PBEsol run on MoS6W2, neutral Mo antisite on the S site (Mo(S)) (next to 2 Mo and 1 W) in a sheet, periodic cell with 27 atoms finished: height between the outermost atoms = 3.531 Å, mean outward shift of the defect site's first shell of neighbours = 0.015 Å, largest shift of a host atom = 0.116 Å
r2SCAN run on NbS6W2, neutral S vacancy defect (Vac(S)) (next to 2 Nb and 1 W) in a sheet, periodic cell with 27 atoms finished: height between the outermost atoms = 3.193 Å, mean outward shift of the defect site's first shell of neighbours = -0.022 Å, largest shift of a host atom = 0.086 Å